DFT results

DFT (r2SCAN) gives CuGeLa$_3$S$_7$ (space group P6$_3$) an electrons per atom (filled shells, La 5d) of 1.7, an electrons per atom (filled shells, La 4f) of 0.2, a band centre from the valence band top (filled shells, La 4f) of -1.57 eV, an electrons per atom (filled shells, Cu 3d) of 9.7, a band centre from the valence band top (filled shells, Cu 3d) of -1.50 eV and an electrons per atom (filled shells, Ge 4s) of 1.2.

r2SCAN+U predicts that MgNiFe4O8 (space group C2/m) has an electrons per atom (filled shells, Ni 3d) of 8.2, a band centre from the valence band top (filled shells, Ni 3d) of -2.83 eV, an electrons per atom (filled shells, Fe 3d) of 5.7, a band centre from the valence band top (filled shells, Fe 3d) of -6.01 eV, an electrons per atom (filled shells, O 2p) of 5.2 and a band centre from the valence band top (filled shells, O 2p) of -3.42 eV.

DFT (r2SCAN) gives Al$_7$Ca$_3$Mg$_2$ (space group R$\bar{3}$m) an electrons per atom (filled shells, Al 3p) of 2.7 and a band centre from the Fermi level (filled shells, Al 3p) of -2.89 eV.

r2SCAN+rVV10 gives C$_{16}$H$_{20}$F$_{12}$O$_4$ (space group P$\bar{1}$) an electrons per atom (filled shells, C 2p) of 2.5, a band centre from the valence band top (filled shells, C 2p) of -4.75 eV, an electrons per atom (filled shells, H 1s) of 0.7, a band centre from the valence band top (filled shells, H 1s) of -4.09 eV, an electrons per atom (filled shells, O 2p) of 4.5 and a band centre from the valence band top (filled shells, O 2p) of -3.11 eV.

r2SCAN+rVV10 gives HgRb$_2$Te$_2$ (space group Ibam) an electrons per atom (filled shells, Te 5p) of 5.1 and a band centre from the valence band top (filled shells, Te 5p) of -1.14 eV.

DFT (r2SCAN) gives PbMgCd2F8 (space group P2/m) an electrons per atom (filled shells, Pb 6s) of 1.9, a band centre from the valence band top (filled shells, Pb 6s) of -4.43 eV, an electrons per atom (filled shells, Pb 6p) of 0.6, a band centre from the valence band top (filled shells, Pb 6p) of -3.52 eV, an electrons per atom (filled shells, Cd 4d) of 10 and a band centre from the valence band top (filled shells, Cd 4d) of -5.95 eV.

DFT (r2SCAN) predicts that BeCeH$_5$ (space group Imm2) has an electrons per atom (filled shells, Ce 5d) of 1.8, a band centre from the Fermi level (filled shells, Ce 5d) of -5.50 eV, an electrons per atom (filled shells, Ce 4f) of 1.3, a band centre from the Fermi level (filled shells, Ce 4f) of -0.94 eV, an electrons per atom (filled shells, H 1s) of 1.0 and a band centre from the Fermi level (filled shells, H 1s) of -5.39 eV.

DFT (r2SCAN) gives Fe$_3$Ga$_2$La$_5$ (space group I2$_1$3) an electrons per atom (filled shells, Ga 4s) of 1.2, a band centre from the Fermi level (filled shells, Ga 4s) of -6.38 eV, an electrons per atom (filled shells, Ga 4p) of 2.3 and a band centre from the Fermi level (filled shells, Ga 4p) of -1.93 eV.

DFT (r2SCAN) gives AuLaRhSi$_2$ (space group I$\bar{4}$m2) an electrons per atom (filled shells, La 5d) of 2.2, a band centre from the Fermi level (filled shells, La 5d) of -2.79 eV, an electrons per atom (filled shells, La 4f) of 0.2, a band centre from the Fermi level (filled shells, La 4f) of -2.28 eV, an electrons per atom (filled shells, Rh 4d) of 8.4 and a band centre from the Fermi level (filled shells, Rh 4d) of -2.54 eV.

DFT (r2SCAN) gives La4Ru2Rh (space group Fdd2) an electrons per atom (filled shells, Rh 4d) of 8.4 and a band centre from the Fermi level (filled shells, Rh 4d) of -2.10 eV.

DFT (r2SCAN) gives La4Ni2Zn3 (space group P2/m) an electrons per atom (filled shells, Zn 3d) of 9.9 and a band centre from the Fermi level (filled shells, Zn 3d) of -7.18 eV.

DFT (r2SCAN) gives CLaNNi (space group P4/nmm) an electrons per atom (filled shells, C 2p) of 2.9, a band centre from the Fermi level (filled shells, C 2p) of -5.31 eV, an electrons per atom (filled shells, N 2p) of 3.7 and a band centre from the Fermi level (filled shells, N 2p) of -4.78 eV.